Computed values

formula & system & functional & remark & result \\
\hline
alpha-cristobalite SiO2 (101) surface, single silanol coverage 4.9 /nm² & reaction O-HfCl3* + H2 → O-HfHCl2* + HCl (co-reactant's ligand exchange; following O-H* + HfCl4 → O-HfCl3* + HCl; the grafted Hf is bonded to one O and one OH of the surface), in-plane supercell area 1.63 nm² & r2SCAN+rVV10 & - & ZPE shift of the forward reaction barrier, from the adsorbed state 0.07 eV; ΔE_ZPE of the TS with respect to the separated reactants 0.10 eV; zero-point vibrational energy (ZPVE) correction to the adsorption energy of the reactant before it reacts 0.03 eV; zero-point energy correction to the reaction energy from the separated reactants to the separated products 0.06 eV \\
bare Cu(111) & Cl atom (in Cl2OP; bonded to P) of reacted POCl3 (split into Cl2OP (on Cu) and Cl (on Cu)), coverage 1.14 per nm² & PBEsol ΔSCF on r2SCAN+rVV10 geometries & its lab check passed, but had no case like this; other products may be lower & E_B(Cl 2p3/2) (E_F = 0, calibrated to one experimental line) 198.99 eV \\
Al-substituted wurtzite Ga0.75Sc0.25N (16.7% cation-site substitution) & stress-free, Ga28Sc12Al8N48 SQS supercell, one configuration & r2SCAN+rVV10 & not checked against measurements & ε_11^S (static, ⊥ c) 10.08; clamped static relative permittivity along the c axis 12.39 \\
gas-phase dissociative ionization e⁻ + Hf(NMe2)2(OH) → Hf(NMe2)2⁺ + OH + 2 e⁻ & - & r2SCAN-D4//ωB97X-D3(BJ) & not checked against measurements & thermochemical reaction threshold ΔE(0 K) 11.16 eV \\